Simulation summary

(100) elpasolite Cs2NaYCl6 surface, outermost layer half a layer of Cs2Cl2, subsurface NaYCl4, from the bulk band edges
functional: r2SCAN+rVV10
ionization potential: 6.5 eV

(10-11) skutterudite Rh2Ge3Se3 surface, outermost layer half a layer of Ge2Se2, subsurface GeSe2, Ge, 4 Rh, Ge, GeSe2, Ge2Se2 and GeSe2, from the bulk band edges
functional: r2SCAN
electron affinity: 4.3 eV